Simulation summary

compound & space group & theory & result \\
\hline
BiAs5Se6Te3 & P3m1 & TM & calculated minimum direct band gap 0.401 eV \\
hexagonal MgTe$_2$Zr & P6$_3$/mmc, #194 & HSE06 & calculated bandgap 0.49 eV \\